Simulation summary

According to r2SCAN+rVV10, Ta28HgTe4Se4 [No. 139] has a mass per unit volume of 13.90 g cm⁻³, an energy relative to competing phases of 9 meV/atom, a cohesive energy per atom of 7.15 eV atom⁻¹ and a DOS at EF of 0.61 per eV per atom.